{"formula": "C on Si's site near the interface of nitrided SiO2 on 4H-SiC(11-20)", "case": "2.3 Å into the 4H-SiC from interface 1, at a site bonded to 3 C + 1 N", "xc": "HSE06", "remark": "one site in one model; one charge is only metastable; this method missed its lab check", "optical transition level for charge -2 → -1 above EV of 4H-SiC [eV]": 2.47, "structural relaxation energy after vertical charging, q = -2 to q = -1 [eV]": 0.89, "mass-weighted displacement ΔQ between charge states -1 and -2 [amu^½ Å]": 1.3}